Calculated properties

compound	symmetry	system	theory	result
monoclinic intermetallic Li5Ag	C2/m	-	r2SCAN	shear modulus of elasticity 8 GPa; Young's modulus 21 GPa
low-temperature Li3AsO4	-	-	G₀W₀@r²SCAN	electron lifetime τ(Ec + 15 eV) from G_0W_0 7.52 fs
Sc3TiPd4	P4/mmm	-	r2SCAN	color coordinate difference a* − b* -1.4
Cu2Ga2TeS3	C2	gap: HSE06, wavelength: 589, thickness: 500	r²SCAN+rVV10 with independent particles and HSE06's gap	spread in the absorption edge across light polarizations 0.20 eV; linear absorption coefficient at a wavelength of 589 nm 2.91 per μm; maximum theoretical power conversion efficiency (PCE) of a solar absorber layer 500 nm thick 23.4 %; high-frequency dielectric constant ε∞ in the independent-particle approximation 7.63
cubic aluminum zirconium nitride AlZr3N4	Pm-3m	-	r2SCAN	ΔEf -1.56 eV per atom
monoclinic AgInSe2O8	C2/m	-	TASK	calculated Eg,dir^TASK − Eg,fund^TASK 0.16 eV
orthorhombic intermetallic SrNiIn4	Cmcm	-	r2SCAN	energy width of the hyperbolic regime 0.00 eV; metric chroma (C*) 3; CIE 1976 lightness (L*) 84.4; a* (redness/greenness) 1; CIE b* 3; minimum principal-axis plasma energy ħω_p,min 4.03 eV
orthorhombic intermetallic Sm3Ga2Sn3(010) surface	Cmcm	-	r2SCAN	γ_surf 0.92 J/m²